Simulation summary

With optB86b-vdW on r²SCAN geometries, we obtain for a Cd atom occupying an Al lattice site (Cd_Al) in RuAl (ruthenium monoaluminide) (space group Pm-3m, #221) (remark: not checked against measurements) a solution energy (against bulk Cd and bulk Al) of 2.91 eV.

Calculations on initially bare Mo(100), after adsorbing 2.5 F per nm² (0.79 nm² cell) with RPBE//r²SCAN+rVV10 (remark: r2SCAN+rVV10 missed its lab check on level shifts; r2SCAN+rVV10's magnetism here may be an artefact) yield a change in work function from the unmodified surface of 0.43 eV.

Calculations on the band of the O-H stretch of weakly hydrogen-bonded OH bonded to Si (the higher in wavenumber of 2 such; 2 modes per cell) at the reacting site before the step O-H* + GaMe3 → O-GaMe2* + CH4 on Q³ α-cristobalite SiO2(101) surface (4.9 SiOH nm⁻²) (1.6 nm² cell) with PBEsol yield a mean length of the stretching bonds of 0.979 Å.

With LAK with a full core hole on r²SCAN geometries, we obtain for an O atom (neighbours Ga at 1.93 Å (which has 4 O), Ga at 2.00 Å (5 O), In at 2.17 Å (5 O), In at 2.46 Å (5 O)) in amorphous 3:2:1 indium-gallium-zinc oxide (defect-free, quenched sample 8, 1 eV broadening, energy scale calibrated to ZnO's measured peak) (remark: not checked against measurements; a learned potential made the glass) a peak cross-section of the O K-edge absorption (1st of 3 peaks) of 1.48 Mb, a peak cross-section of the O K-edge absorption (2nd of 3 peaks) of 0.87 Mb and a peak cross-section of the O K-edge absorption (3rd of 3 peaks) of 0.39 Mb.

Calculations on an extra La atom in densified amorphous SiO2 (mean over cells' lowest sites) with r2SCAN (remark: not checked against measurements; the glass is a bond-switching model) yield a transition level above valence band (+3/+1) of 2.63 eV and a transition level above valence band (+1/0) of 5.08 eV.

With optB88-vdW//rev-vdW-DF2, we obtain for the reaction Rh(CH2CHCH)* → Rh* + CH2CHCH* on Rh(100) (remark: this method puts whole depositions too far uphill) a reaction energy (each species adsorbed separately) of -0.07 eV.

Calculations on a Br atom occupying an O lattice site (Br_O) in normal spinel magnesium aluminium oxide with r²SCAN with HSE06 band edges (remark: the carriers may be the host's own; a charge may not be stable; a further charge may be stable; this method missed its lab check) yield a highest stable charge of 2 e.

Calculations on interstitial B at the coincidence interface of tetragonal MoSi2(110) with O-terminated α-quartz SiO2(0001) (one solute atom per 1.59 nm², matched at 9:7 surface cells, rotated by 19°, SiO2 strained by 4.4% and 4%) with RPBE (remark: not checked against measurements; an idealized interface, with no sites tried inside the SiO2; the partner has distorted) yield a segregation energy from an interstitial site in bulk MoSi2 (negative if bound) (most stable site) of -2.08 eV.

With r²SCAN+rVV10//rev-vdW-DF2, we obtain for the reaction Ti(CH3CH(CH3)O)* → Ti* + CH3CH(CH3)O* on Si/Ti-terminated C54-TiSi2(131) (axes a < b < c) (remark: the same calculation in rev-vdW-DF2 missed its lab check) an activation barrier from the adsorbed reactant of 0.76 eV.

Calculations on a Li atom occupying an Al lattice site paired with a Ca atom occupying an Al lattice site (Li_Al–Ca_Al) in AlN (aluminium nitride) (in its lowest form at each charge) with r2SCAN (remark: the pair may not be bound; its two charges lie on unlike sites or axes; not checked against measurements) yield a transition level above valence band (-2/-3) of 2.15 eV, a pressure coefficient of the transition level's height above the valence band (-2/-3) of 6 meV/GPa and a pressure coefficient of the transition level's depth below the conduction band (-2/-3) of 36 meV/GPa.

With HSE06, we obtain for a V_N carrying 2 extra F atoms near the HfO2/GaN(0001) heterointerface (1.5 Å into the GaN from interface 1, the Ga face, (0001), of GaN against HfO2) (remark: one site in one model; not checked against measurements) a binding energy (positive if bound) relative to 2 free F atoms (charge 0 before and after) of 9.14 eV and a binding energy (positive if bound) relative to 2 free F atoms (charge -1 before and after) of 8.91 eV.

With optB86b-vdW, we obtain for an antiparallel bilayer of GaSe-type AlSe on HfSe2 midway between AbC AccA and AbC BaaB stacking (sites lettered from the bottom, anions in capitals, strained to a common lattice) (remark: not checked against measurements; sensitive to the choice of valence shells) an energy relative to AbC AccA stacking of 19.92 meV per unit cell and an interlayer spacing between the facing atomic planes of 3.281 Å.

Calculations on an O atom (neighbours In at 2.04 Å (which has 4 O), In at 2.12 Å (5 O), In at 2.15 Å (5 O); 2.58 Å from the defect) at an O vacancy (charge +2; the missing O was bonded to 3 In; nearest metals In at 2.4 Å, In at 2.5 Å, In at 3.0 Å, Zn at 3.1 Å and In at 3.2 Å) in amorphous 3:1:1 indium-gallium-zinc oxide with LAK with a full core hole on r²SCAN geometries (remark: such values missed their lab check; a learned potential made the glass) yield a shift of the onset of the O K-edge absorption (relative to the same atom without the defect) of 0.10 eV and a shift of the centroid of the O K-edge absorption (relative to the same atom without the defect) of -0.14 eV.

With transition-state theory on RPBE//r²SCAN+rVV10, we obtain for the etch step (*N)2TiF2 + HF(g) + H2O(g) → (*N)TiF3 + *NH + H2O(g) (HF breaking the Ti-N back bond, with H2O as the proton's relay; once the site has reacted with 1 HF; Ti in place of the reacting Si atom; the site also has a dative bond to *NH2) on β-Si3N4(0001) with 6.0 NH2 and 6.0 NH per nm² (1.50 nm² cell) (remark: r2SCAN+rVV10 missed its lab check on barriers) a log10 of the rate constant of crossing the barrier in s⁻¹ (from the adsorbed state, 25 °C) of -6.4, a log10 of the rate constant of crossing the barrier in s⁻¹ (from the adsorbed state, 250 °C) of 1.2 and a log10 of the rate constant of crossing the barrier in s⁻¹ (from the adsorbed state, 600 °C) of 5.3.

With r2SCAN, we obtain for a near-interface N vacancy complexed with 2 H atoms at Si3N4/Si(001) (2.1 Å into the amorphous Si3N4 from interface 1) (remark: one site in one model; a metastable level in HSE06; the same calculation in HSE06 missed its lab check) a transition level above valence band of Si (+1/0) of 0.19 eV.

With PBEsol on rescaled r²SCAN geometries, we obtain for an extra N atom in amorphous Al60Ti40 (mean over cells, most stable site half filled in equilibrium with ideal N2 gas) (remark: not checked against measurements; a learned potential made the glass) a log10 of the gas pressure in bar (25 °C) of -96.9, a log10 of the gas pressure in bar (100 °C) of -75.6 and a log10 of the gas pressure in bar (400 °C) of -38.1.

Calculations on the reaction In(OH)2* + F* + H2O(g) → In(OH)3* + HF(g) at a top In atom (originally bonded to 6 F) on (01-12) InF3 surface (1.17 nm² cell) with RPBE//r²SCAN+rVV10 (remark: not checked against measurements) yield a reaction energy of the ligand's uptake of 0.17 eV.

Calculations on the second intermediate in the aqueous cleavage of the Si-O bond of SiF3-OAl(OH)2(H2O) (a cluster model of a silicate of Al) by water (helped by H3PO4) (3 further explicit waters, etchant at 1 mol/L, associative path; at this point: adduct) with B3LYP-D4/C-PCM yield a Si-O distance (bond to the leaving group) of 1.796 Å.

With rev-vdW-DF2, we obtain for an ordered monolayer of the aminosilane C14H16F17NSi (O-H* + R-SiMe2(NMe2) → O-SiMe2R* + HNMe2, R = 1H,1H,2H,2H-perfluorodecyl) on Si(111), with one OH on each top Si atom (remark: this kind of calculation missed its lab check) a packing density with the lowest energy per molecule (out of 2.23, 2.61 and 3.13) of 2.23 molecules/nm².

With r2SCAN, we obtain for a Ga atom (bonded to 5 O; 3.37 Å from the defect) at an O vacancy (charge +2; the missing O was bonded to 2 Ga; nearest metals Ga at 2.5 Å, Ga at 2.9 Å, Ga at 3.2 Å, Ga at 3.4 Å and Ga at 3.6 Å) in amorphous Ga2O3 (remark: not checked against measurements; a learned potential made the glass; includes a lasting rearrangement of the glass; without the cell's charged background, about 0.2 eV higher per unit of positive charge; with the core hole its sign may differ) an initial-state Ga 1s binding-energy shift (relative to its element's mean in the defect-free film) of -0.70 eV and an initial-state Ga 1s binding-energy shift (relative to the same atom without the defect) of -0.23 eV.

With r²SCAN-D4//ωB97X-D3(BJ), we obtain for the gas-phase protolysis Nb(N(CH3)2)5 + CH3CH(CH3)OH → Nb(CH3CH(CH3)O)(N(CH3)2)4 + HN(CH3)2 (remark: the same calculation in ωB97M-V missed its lab check on transition metals' reaction enthalpies) a reaction enthalpy at 298 K of -60.8 kJ/mol.

Calculations on the reaction SiF* + H* → HF* + Si* on Ir(100) with harmonic transition-state theory on rev-vdW-DF2 (remark: this method missed its lab check on barriers) yield a log10 of the forward rate constant in s⁻¹ (200 °C, per site at unit coverages) of -10.8, a log10 of the forward rate constant in s⁻¹ (300 °C, per site at unit coverages) of -6.6, a log10 of the forward rate constant in s⁻¹ (400 °C, per site at unit coverages) of -3.7 and a log10 of the backward rate constant in s⁻¹ (300 °C, per site at unit coverages) of 10.0.

Calculations on a threefold-coordinated Ga with a dangling bond, bonded to two Sb and one O, near the interface of Al2O3 on the Ga-terminated GaSb(001) surface (0.0 Å into the GaSb from interface 1, the upper cation-terminated (001) face of GaSb against Al2O3) with r2SCAN (remark: one site in one model; the same calculation in HSE06 failed its lab check on Si and SiC) yield an effective correlation energy U (charge 0) of -0.01 eV.

Calculations on the reaction Al* + F* + HCOOH(g) → Al(HCOO)* + HF(g) at a top Al atom (originally bonded to 3 F and 3 O) on fluorinated α-Al2O3(0001), with 10.2 F per nm² (in a rebuilt form of the surface, 1.37 nm² cell) with HSE06-D3(BJ)//r²SCAN+rVV10 (remark: not checked against measurements; the surface has many rebuilt forms, and lower ones may exist) yield a reaction energy of the ligand's uptake of -1.21 eV.

With r²SCAN on HSE06 geometries, we obtain for an Ag atom occupying a Ga lattice site (Ag_Ga) in GaN (gallium mononitride) (charge -1, spin 1/2, about C3v symmetry, nucleus: N with 3 Ga at 1.88 to 1.90 Å and 1 Ag at 2.20 Å, 3.53 Å from the atom with the most spin, mean of 3 alike) a quadrupole coupling eQVzz/h of ¹⁴N of -1.08 MHz and a net spin on the atom (in its Voronoi cell) of 0.068 electrons.

With r2SCAN, we obtain for 4H-SiC (P63mc) with Be on 2.78% of the Si sites (1.3×10²¹ cm⁻³) (periodic array of neutral dopants, site beside 4 C (hexagonal), at the undoped r2SCAN lattice, site symmetry 3m) (remark: not checked against measurements; another form is close in energy, and other methods may prefer it) a change from spin-orbit coupling in the Fermi level's depth in the band (undoped host with as many holes in rigid bands) of 0.004 eV.

Calculations on wurtzite GaN with Zn on 8.33% of the cation sites and Zr on 8.33% of the cation sites ((0001) film at 0% biaxial strain, one quasi-random Ga40Zn4Zr4N48 cell, lowest unconstrained path found for polarization reversal in 48 formula units) with r2SCAN (remark: not checked against measurements) yield a switching barrier of 97.5 meV per formula unit.

Calculations on an O atom (bonded to 2 In and 2 Zn; 2.97 Å from the defect) at an O vacancy holding one H (charge -1; as H on metal; the missing O was bonded to 1 In and 3 Zn; nearest metals In at 1.5 Å, Zn at 1.8 Å, Zn at 1.9 Å, Zn at 2.2 Å and In at 3.3 Å) in amorphous In-Zn oxide (In:Zn = 1:3) with HSE06 on r²SCAN geometries (remark: such values missed their lab check; a learned potential made the glass; it may ionize in a larger cell; metals trap two of the electrons, and in HSE06 such forms are almost never as stable as charge +1) yield a quadrupole coupling C_Q of ¹⁷O of 2.59 MHz.

With r²SCAN-D4//ωB97X-D3(BJ), we obtain for the gas-phase dissociation Se(tBu)2 → Se(tBu) + tBu (remark: not checked against measurements) a bond dissociation energy at 0 K of 2.10 eV.

With r²SCAN-D4//ωB97X-D3(BJ), we obtain for WOCl4 + In(CH3)3 → WO(CH3)Cl3 + In(CH3)2Cl (gas-phase ligand exchange) (remark: not checked against measurements) a reaction enthalpy at 298 K of -57.4 kJ/mol.

Calculations on GaEt3 adsorbed on W(110), with half a layer of O in threefold hollows (2×1) (coverage 0.88 per nm², intact) with rev-vdW-DF2 (remark: not checked against measurements) yield an adsorption energy (negative if bound) of -0.94 eV.

With DD-RSH-CAM + a hydrogenic model with r²SCAN's band mass, we obtain for a Se atom occupying an As lattice site (Se_As) in ordered AlSb0.5As0.5 (space group P-4m2, #115) (an ordered alloy) (remark: spin-orbit coupling matters here, and is left out; this method missed its lab check) a transition level above valence band (+1/0) of 1.40 eV and a transition level below conduction band (+1/0) of 0.02 eV.